Within PBEsol, the (001) surface of Ni (space group Fm-3m) (8.7 Å film) is found to have a total magnetic moment per atom of 0.66 μB/atom.

Within PBEsol, the (11-20) surface of PbSnSeTe (space group R3m) (4.4 Å film) is found to have an electron affinity (EA) of 3.62 eV.

An ultrathin sheet of 2H-tungsten(IV) telluride (3-layer slab) was studied in vdW-DF-cx, where its energy of cleavage equals 0.41 J m⁻².

Within PBE, the (0001) surface plane of low quartz (silicon(IV) oxide) (9.1 Å thick layer) is found to have an electron affinity (EA) of 4.55 eV. Experiment gives SiO2 (phase not stated) an electron affinity of 0.9 eV.